{"compound": "(110)-oriented tetragonal barium peroxide surface", "system": "10.7 Å thick", "method": "r²SCAN", "remark": "doubtful: the cell, or its vacuum, may be too small for this result", "calculated E_gap [eV]": 2.90}
{"compound": "Al3Ag", "space_group": "Pm-3m", "system": "neutral Ag vacancy, 32-atom cell", "method": "TPSS", "remark": "doubtful", "N(E) within ~0.4 eV of E_F [states/eV per atom]": 0.389}
{"compound": "CoNiSi4", "space_group": "R-3m", "system": "(11-20) surface, 5.7 Å film", "method": "LDA", "workfunction [eV]": 5.06}
{"compound": "In5AlP3As3", "space_group": "P3m1, no. 156", "system": "Mg incorporated on the In sublattice (MgIn) (site 1 of 5), 1/15 substitution", "method": "PBEsol", "unit-cell parameter a [Å]": 4.173, "cell parameter along the c axis [Å]": 20.46, "average bond length at the dopant site (4 nearest neighbors) [Å]": 2.523, "relative change in volume per atom [%]": -0.331}
{"compound": "MoSn2S6 (molybdenum tin sulfide)", "space_group": "R-3, no. 148", "method": "rev-vdW-DF2", "volume per atom [Å3/atom]": 21.6}
{"compound": "Ti4InAlC2 (titanium indium aluminum carbide)", "space_group": "P-6m2, no. 187", "system": "Zn incorporated on the Al sublattice (ZnAl), 1/4 substitution", "method": "LDA", "N(E) within ~0.4 eV of E_F [states/eV per atom]": 0.420}
{"compound": "In4SbAs3", "space_group": "P-43m, no. 215", "system": "Se incorporated on the Sb sublattice (SeSb), 1/4 substitution", "method": "PBEsol", "unit-cell parameter a [Å]": 6.181, "average bond length at the dopant site (4 nearest neighbors) [Å]": 2.735, "relative change in volume per atom [%]": -0.149}
{"compound": "(010)-oriented BiSb3Se2Te4 surface", "space_group": "Cm, no. 8", "system": "8.4 Å thick", "method": "PBE", "surface energy σ [J m-2]": 0.23}
{"compound": "(11-20)-oriented Si3CGe2 surface", "space_group": "P3m1, no. 156", "system": "9.1 Å thick", "method": "PBEsol", "remark": "doubtful", "N(E) within ~0.2 eV of E_F [states/eV per atom]": 0.163}
{"compound": "Sn3SiC4", "space_group": "P-43m, no. 215", "system": "neutral Si vacancy (VSi), calculated in a cell of 32 atoms", "method": "PBEsol", "total spin magnetic moment of the cell [Bohr magnetons]": 2, "maximum spin magnetic moment on a single atom [Bohr magnetons]": 0.215}
{"compound": "MgGeN2 (magnesium germanium nitride)", "space_group": "R-3m, no. 166", "system": "(11-20) facet, 5.9 Å thick", "method": "PBEsol", "⟨d_NN⟩ [Å]": 1.946, "slab thickness between the outermost nuclei [Å]": 4.696, "shortest interatomic distance d_min [Å]": 1.883}
{"compound": "Ir-Cu-Al compound IrCu4Al5", "space_group": "P4/m, no. 83", "system": "neutral Al vacancy (VAl) (8-fold site), calculated in a cell of 30 atoms", "method": "revPBE", "N(E) within ~0.4 eV of E_F [states/eV per atom]": 0.269}
{"compound": "Ru-Cu-Al compound RuCuAl4", "space_group": "P4/nmm, no. 129", "system": "Mn incorporated on the Ru sublattice (MnRu), 1/4 substitution", "method": "r²SCAN", "remark": "doubtful", "total spin magnetic moment of the cell [Bohr magnetons]": 3.864}
{"compound": "scheelite-type NaO4I", "space_group": "I41/a", "system": "(001) surface, 11.7 Å film", "method": "PBEsol", "ionization potential (IP) [eV]": 8.20}
{"compound": "InGa2Al3P6 (indium gallium aluminum phosphide)", "space_group": "Cm, no. 8", "method": "PBE", "formation energy from the elements [eV/atom]": -0.49}
{"compound": "(11-20)-oriented H2Cd2O2BrCl surface", "space_group": "P3m1, no. 156", "system": "5.5 Å thick", "method": "PBEsol", "E_vac − E_CBM [eV]": 4.23}
{"compound": "Ta-W-Mo compound Ta2W2Mo3", "space_group": "C2/m, no. 12", "system": "(110) facet, 13.1 Å thick", "method": "r²SCAN", "surface energy σ [J m-2]": 3.44}
{"compound": "(100)-oriented In3PAsSb surface", "space_group": "Imm2, no. 44", "system": "8.9 Å thick", "method": "PBEsol", "remark": "doubtful: it includes the strain energy of another functional's geometry", "surface energy σ [J m-2]": 0.54}
{"compound": "MgO (magnesium oxide)", "space_group": "P4_2/mnm, no. 136", "system": "(100) facet, 11.1 Å thick", "method": "PBE", "calculated E_gap [eV]": 2.99, "experiment": "bulk MgO (phase not stated): band gap 7.8 eV (bulk value, approximate)"}
{"compound": "ScInAlGaN4", "space_group": "Pm", "method": "r²SCAN", "remark": "doubtful: it includes the strain energy of another functional's geometry", "formation energy from the elements [eV/atom]": -1.01}
{"compound": "Ni-Au-In compound Ni2AuIn2", "space_group": "P3m1, no. 156", "system": "(11-20) facet, 8.6 Å thick", "method": "PBE", "workfunction [eV]": 4.19}
{"compound": "SnGe2S6", "space_group": "C2", "method": "MACE-MPA-0+D3(BJ) (machine-learned potential)", "volume per atom [Å3/atom]": 23.7}
{"compound": "W2B (ditungsten boride)", "space_group": "I4/mcm, no. 140", "system": "neutral interstitial N (N_i), calculated in a cell of 24 atoms", "method": "PBEsol", "N(E) within ~0.4 eV of E_F [states/eV per atom]": 0.514}
{"compound": "InCu3O2 (indium copper oxide)", "space_group": "P2, no. 3", "system": "(100) facet, 13.7 Å thick", "method": "PBE", "workfunction [eV]": 3.98}
{"compound": "Ga3AlP2As2", "space_group": "Cm", "method": "revPBE", "remark": "doubtful: it includes the strain energy of another functional's geometry", "formation energy from the elements [eV/atom]": -0.40}
{"compound": "WMoTe4 (tungsten molybdenum telluride)", "space_group": "C2/m, no. 12", "system": "sheet, 1 ML", "method": "LDA", "remark": "doubtful: it includes the strain energy of another functional's geometry", "formation energy from the elements [eV/atom]": -0.12}
{"compound": "(110)-oriented fluorite-type strontium chloride surface", "system": "22.0 Å thick", "method": "PBE", "E_vac − E_CBM [eV]": 1.14}
{"compound": "Pd3IrCo12", "space_group": "P-6m2", "method": "PBEsol", "volume per atom [Å3/atom]": 11.6}
{"compound": "ScGa2Al3N6 (scandium gallium aluminum nitride)", "space_group": "C2/m, no. 12", "system": "(010) facet, 13.4 Å thick", "method": "PBE0", "E_vac − E_CBM [eV]": 3.69}
{"compound": "orthorhombic BaCl2", "space_group": "Pnma", "system": "(001) surface, 9.4 Å film", "method": "HSE06@PBE", "ionization potential (IP) [eV]": 7.83}
{"compound": "YScInN3 (yttrium scandium indium nitride)", "space_group": "P2/m, no. 10", "method": "PBEsol", "remark": "doubtful", "directional harmonic mean hole mass ⟨1/m_h*⟩⁻¹ [mₑ]": 0.413}
{"compound": "ZrRuN2 (zirconium ruthenium nitride)", "space_group": "R-3m, no. 166", "method": "PBEsol", "volume per atom [Å3/atom]": 10.3}